{"formula": "Ir₂TiZrSr", "sg": "I4̄m2", "xc": "DFT-r2SCAN", "ΔHf [eV/atom]": -0.7}
{"formula": "Sn₃GaAg₁₂", "sg": "P4/mmm", "xc": "DFT-r2SCAN", "mean imaginary dielectric constant ε₂ due to interband transitions at wavelengths of 800 to 2500 nm": 29}
{"formula": "CdPaF6", "sg": "Fm-3m", "xc": "DFT-r2SCAN", "μ0M [T]": 0.067}
{"formula": "RhRuMnZr", "sg": "F4̄3m", "xc": "DFT-r2SCAN", "C11 [GPa]": 272, "C12 [GPa]": 139, "C44 [GPa]": 75.6}